At the r2SCAN level, orthorhombic perovskite strontium zirconium oxide (space group Pnma) (no spin) shows a theoretical Eg (direct) of 4.31 eV.

At the r2SCAN level, B2 cobalt monoaluminide shows a mean atomic volume of 11.3 Å^3/atom.